First-principles data

Mo3WS8, free-standing 2D crystal, +4.5% uniaxial strain along a shortest lattice vector / GFN1-xTB (tight binding) / effective mass of electrons 0.51 m_e
LaAgO2 in R-3m / GGA-PBE / effective mass of electrons 0.66 m_e
Al2BiLaO6 in R32 / r²SCAN / effective mass of electrons 0.33 m_e
Sn3S4Se2 in Cm / LDA (remark: doubtful) / effective mass of electrons 0.31 m_e
Ge3Sn3N8 in P-6 / GGA-PBEsol / effective mass of electrons 0.14 m_e
rock-salt PbSe in Fm-3m, +1.6% biaxial strain in the (001) plane, other dimensions held / PW91 / effective mass of electrons 0.14 m_e; vs lab value: unstrained PbSe (Fm-3m): electron mass = 0.07 m_e (300 K)
GeSi5N8 in I-4 / GLLB-SC / effective mass of electrons 0.61 m_e
Li2Co3TaO8 in R-3m / GGA-PBEsol / effective mass of electrons 2.00 m_e
RbAu in Pm-3m / r²SCAN / effective mass of electrons 0.26 m_e
Ga3AlO6 in R3 / r²SCAN+D3(BJ) / effective mass of electrons 0.28 m_e
SbFeO3 in R3c / GGA-PBEsol (remark: doubtful) / effective mass of electrons 4.96 m_e
CsYHgSe3 in Cmcm, -1% biaxial strain in the (001) plane / GGA-PBEsol / effective mass of electrons 0.21 m_e
La4N3F3 in P2/m, -4.5% biaxial strain in the (001) plane, other dimensions held / GGA-PBE / effective mass of electrons 0.67 m_e
Y3TaO7 in Cmcm / GGA-PBEsol (remark: doubtful) / effective mass of electrons 0.95 m_e
MgTiO3 in C2/m, +3% biaxial strain in the (001) plane / GGA-PBE / effective mass of electrons 4.21 m_e
NbTaLi2O6 in C2 / GGA-PBEsol / effective mass of electrons 1.67 m_e